formula & symmetry & functional & result \\
\hline
TaRhPdPt intermetallic & I-4m2, #119 & r2SCAN & mean Bader charge (Ta) 1.69 e; mean Bader charge (Rh) -0.43 e; mean Bader charge (Pd) -0.38 e; mean Bader charge (Pt) -0.87 e \\
Ba2CaF6 & Immm & r2SCAN & mean Bader charge (Ba) 1.71 e; mean Bader charge (Ca) 1.72 e; mean Bader charge (F) -0.86 e \\
ZrPt7Ge2 & I4/mmm & r2SCAN & mean Bader charge (Zr) 1.99 e; mean Bader charge (Pt) -0.52 e; mean Bader charge (Ge) 0.81 e \\
La$_{2}$Rh$_{2}$Al intermetallic & Cmce, #64 & r2SCAN & mean Bader charge (La) 1.27 e; mean Bader charge (Rh) -1.82 e; mean Bader charge (Al) 1.09 e \\
ScMnGa intermetallic & P6$_{3}$/mmc, #194 & r2SCAN & mean Bader charge (Sc) 1.43 e; mean Bader charge (Mn) -0.12 e; mean Bader charge (Ga) -1.31 e \\
Mg$_{2}$HfFeRh$_{4}$ intermetallic & P4/mmm, #123 & r2SCAN & mean Bader charge (Mg) 1.59 e; mean Bader charge (Hf) 1.63 e; mean Bader charge (Fe) 0.61 e; mean Bader charge (Rh) -1.35 e \\
Pd$_{3}$Cu$_{5}$ intermetallic & Cmmm, #65 & r2SCAN & mean Bader charge (Pd) -0.31 e; mean Bader charge (Cu) 0.19 e \\
niobium manganese phosphide NbMnP & P2$_{1}$/m, #11 & r2SCAN & mean Bader charge (Nb) 1.13 e; mean Bader charge (Mn) 0.37 e; mean Bader charge (P) -1.50 e \\
Pt$_{2}$TeS$_{6}$ & P-31m, #162 & r2SCAN+rVV10 & mean Bader charge (Pt) 0.52 e; mean Bader charge (Te) 1.28 e; mean Bader charge (S) -0.39 e \\
Al2Cr4Se9 & P-3c1 & r2SCAN & mean Bader charge (Al) 2.22 e; mean Bader charge (Cr) 1.27 e; mean Bader charge (Se) -1.06 e \\
Y4MgZn3 & Pmmm & r2SCAN & mean Bader charge (Y) 1.37 e; mean Bader charge (Mg) -0.26 e; mean Bader charge (Zn) -1.74 e \\
barium gold germanide BaAu$_{2}$Ge$_{2}$ & I4/mmm, #139 & r2SCAN & mean Bader charge (Ba) 1.34 e; mean Bader charge (Au) -0.83 e; mean Bader charge (Ge) 0.16 e \\
ordered ZnSn$_{0.5}$Si$_{0.5}$As$_{2}$ & I-4, #82 & r2SCAN & mean Bader charge (Zn) 0.59 e; mean Bader charge (Sn) 0.83 e; mean Bader charge (Si) 1.27 e; mean Bader charge (As) -0.82 e \\
Mg$_{3}$Ga$_{2}$Sn intermetallic & P4/mmm, #123 & r2SCAN & mean Bader charge (Mg) 1.50 e; mean Bader charge (Ga) -1.64 e; mean Bader charge (Sn) -1.24 e \\
Cs2RbTaTe4 & I-42m & r2SCAN+rVV10 & mean Bader charge (Cs) 0.77 e; mean Bader charge (Rb) 0.80 e; mean Bader charge (Ta) 1.48 e; mean Bader charge (Te) -0.96 e \\
yttrium palladium arsenide Y$_{2}$Pd$_{8}$As & P4/mmm, #123 & r2SCAN & mean Bader charge (Y) 1.74 e; mean Bader charge (Pd) -0.45 e; mean Bader charge (As) 0.15 e \\
RbTlPuCl6 & Cc & r2SCAN+U & mean Bader charge (Rb) 0.89 e; mean Bader charge (Tl) 0.81 e; mean Bader charge (Pu) 2.28 e; mean Bader charge (Cl) -0.66 e \\
C18H14Cl2N2Pd & C2/c & r2SCAN+rVV10 & mean Bader charge (N) -1.26 e; mean Bader charge (H) 0.09 e; mean Bader charge (Pd) 0.73 e; mean Bader charge (C) 0.09 e; mean Bader charge (Cl) -0.56 e \\
orthorhombic PbCsBr$_{3}$ & - & r2SCAN+rVV10 & mean Bader charge (Cs) 0.86 e; mean Bader charge (Pb) 1.20 e; mean Bader charge (Br) -0.69 e \\
GaBaPO & P3m1, #156 & r2SCAN & mean Bader charge (Ba) 1.51 e; mean Bader charge (Ga) 1.09 e; mean Bader charge (P) -1.21 e; mean Bader charge (O) -1.39 e \\
magnesium manganese ruthenium carbide MgMn$_{2}$RuC & P4/mmm, #123 & r2SCAN & mean Bader charge (Mg) 1.56 e; mean Bader charge (Mn) 0.37 e; mean Bader charge (Ru) -0.80 e; mean Bader charge (C) -1.50 e \\
lead actinium iron oxide Pb$_{2}$AcFeO$_{6}$ & R3, #146 & r2SCAN+U & mean Bader charge (Pb) 1.69 e; mean Bader charge (Fe) 1.92 e; mean Bader charge (Ac) 2.28 e; mean Bader charge (O) -1.26 e \\
strontium vanadium fluoride SrVF$_{5}$ & P2$_{1}$/c, #14 & r2SCAN+U & mean Bader charge (Sr) 1.76 e; mean Bader charge (V) 2.12 e; mean Bader charge (F) -0.78 e \\
YRuIn & P-62m & r2SCAN & mean Bader charge (Y) 1.61 e; mean Bader charge (Ru) -1.52 e; mean Bader charge (In) -0.10 e \\
CeK$_{2}$Br$_{2}$Cl$_{4}$ & C2/m, #12 & r2SCAN+rVV10 & mean Bader charge (K) 0.88 e; mean Bader charge (Ce) 2.13 e; mean Bader charge (Br) -0.61 e; mean Bader charge (Cl) -0.67 e \\
Mg$_{4}$RuGa$_{5}$ intermetallic & I4mm, #107 & r2SCAN & mean Bader charge (Mg) 1.34 e; mean Bader charge (Ru) -1.43 e; mean Bader charge (Ga) -0.79 e \\
strontium bismuth iodide Sr$_{3}$BiI$_{3}$ & Pm-3m, #221 & r2SCAN+rVV10 & mean Bader charge (Sr) 1.48 e; mean Bader charge (Bi) -1.95 e; mean Bader charge (I) -0.83 e \\
C$_{21}$H$_{17}$AsO & P2$_{1}$, #4 & r2SCAN+rVV10 & mean Bader charge (C) -0.03 e; mean Bader charge (H) 0.05 e; mean Bader charge (As) 0.91 e; mean Bader charge (O) -1.17 e \\
K2Pt3US6 & Fmmm & r2SCAN & mean Bader charge (K) 0.87 e; mean Bader charge (Pt) 0.15 e; mean Bader charge (U) 2.08 e; mean Bader charge (S) -0.71 e \\
palladium aluminum germanide Pd$_{6}$Al$_{2}$Ge & P4$_{2}$/mnm, #136 & r2SCAN & mean Bader charge (Pd) -0.70 e; mean Bader charge (Al) 1.83 e; mean Bader charge (Ge) 0.52 e \\
Br5GeKRb2 & Cmc2_1, orthorhombic & r2SCAN+rVV10 & mean Bader charge (Rb) 0.85 e; mean Bader charge (K) 0.84 e; mean Bader charge (Ge) 0.98 e; mean Bader charge (Br) -0.70 e \\
LiTcF5 & C2/c & r2SCAN & mean Bader charge (Li) 0.92 e; mean Bader charge (Tc) 2.45 e; mean Bader charge (F) -0.68 e \\